Computed values

SnₓMn₁₋ₓS (x = 0.875) (Pnma, #62), random solid solution by r2SCAN+rVV10 => enthalpy of formation -0.5 eV atom⁻¹
Ca2CoReO6 (P21/c) by r²SCAN => Re–O nearest-neighbor distance 1.88 Å, Co–O nearest-neighbor distance 2.05 Å, Ca–O nearest-neighbor distance 2.33 Å
bixbyite indium sesquioxide (Ia3̄, #206), pair made of In-site Zn and an interstitial F atom (Zn_In–Fᵢ) by HSE06 (remark: Zn_In–F_i can rearrange into a lower defect; F_i can rearrange into a lower defect) => binding energy (E_F = E_v + E_g/2, energy released on pairing) 0.10 eV, binding energy (n-type limit, E_F = E_c, energy released on pairing) -0.29 eV
rhombohedral Mg₄TeSe₃ (R3m, #160) by r2SCAN+rVV10 => energy above hull (E_hull) 37 meV per atom, atomization energy per atom 3.56 eV atom⁻¹, volumetric mass density 3.45 g/cm³, heat of formation with spin-orbit effects included -1.321 eV atom⁻¹
MgₓPt₁₋ₓS (x = 0.867) (Fm3̄m, #225), random solid solution by HSE06 => calculated energy band gap 1.8 eV
monoclinic TbHo₃S₆ (P2₁/m, #11), vacancy on the S sublattice (VS), Wyckoff position 2e at (0.11, 0.25, 0.96) by r2SCAN with HSE06 band edges (remark: further charges may be stable; 4f levels left out) => ε(+1/+2) − E_v 1.75 eV, E_c − ε(+1/+2) 0.15 eV, ε(0/+1) − E_v 1.86 eV, E_c − ε(0/+1) 0.04 eV
Ag2BeGeS4 (I-4), S on Ge's site by r2SCAN with HSE06 band edges => no. of unpaired electrons for defect charge +2 0.00, no. of unpaired electrons for defect charge +1 1, no. of unpaired electrons for defect charge 0 0.00, no. of unpaired electrons for defect charge -1 1, no. of unpaired electrons for defect charge -2 0.00
triclinic NaTcCl₄ (P1̄, #2) by r2SCAN+rVV10 => monolayer thickness excluding van der Waals radii 3.17 Å, repeat distance per layer in the bulk 5.92 Å, min. interlayer contact length 3.53 Å
TaC (Fm-3m), B migration by the vacancy mechanism, rock-salt, on C's site, paired with a vacancy of C by r²SCAN => migration barrier for 3D percolation 4.26 eV, peak energy of the highest guest-atom jump 4.26 eV
monoclinic Ca₂NbN₃ (C2/c, #15), vacancy on the N sublattice (VN), 8f site, fractional coordinates 0.14, 0.44, 0.06 by DD-RSH-CAM (remark: further charges may be stable) => ε(+2/+3) − E_v 0.77 eV, E_c − ε(+2/+3) 1.73 eV, ε(+1/+2) − E_v 1.46 eV, E_c − ε(+1/+2) 1.04 eV
monoclinic IrVTe₄ (Cm, #8) by r2SCAN+rVV10 => N(E_F) with SOC 0.46 per eV per atom
Mg2NF (I41/amd), N vacancy, in the growth that favours it most by r2SCAN with HSE06 band edges (remark: further charges may be stable) => defect formation energy of the +3 charge state for E_F at the valence band edge -2.36 eV, defect formation energy of the +2 charge state for E_F at the valence band edge -1.73 eV, defect formation energy of the +1 charge state for E_F at the valence band edge -0.49 eV, defect formation energy of the 0 charge state for E_F at the valence band edge 3.07 eV
cubic Pd₃Ga₇ (Im3̄m, #229), (100) slab, PdGa₂ (out of PdGa₄) termination above Pd₄Ga₄ by r²SCAN => work function Φ 4.3 eV
tetragonal Ba₉Ge₄O (I4/m, #87), (100) slab, Ge termination above Ba, from the bulk band edges by r²SCAN => electron affinity (EA) 2.4 eV
tetragonal AgHg₂GaSe₄ (I4̄2m, #121), (110) slab, a half-occupied layer of Hg termination above Se by r2SCAN+rVV10 => surface energy σ 0.4 J/m2
stannite Cu2HgSnSe4 (I-42m), Cu and Hg on each other's sites, charge: 0 by r²SCAN => formation energy of a pair of neighbouring anti-site defects 0.19 eV